DFT results

At the AMSET without the carriers' screening of phonons (r2SCAN's bands fitted to HSE06's, with spin-orbit coupling) level, rhombohedral Pt₄SnGe₃Te₄ (R3) (temperature: 300, bands: hse06, carriers: holes, doping: 19) shows a Seebeck coefficient with 10¹⁹ holes per cm³ at 300 K by AMSET of 294 μV/K, a peak power factor with holes at 300 K by AMSET of 151.2 μW/(cm K²), a peak power factor with holes at 300 K by AMSET along the best axis of 154.0 μW/(cm K²), a ratio of the best axis's peak power factor with holes at 300 K by AMSET to the worst axis's at that doping of 1.1 and a peak figure of merit with holes at 300 K for an assumed lattice of 1.80.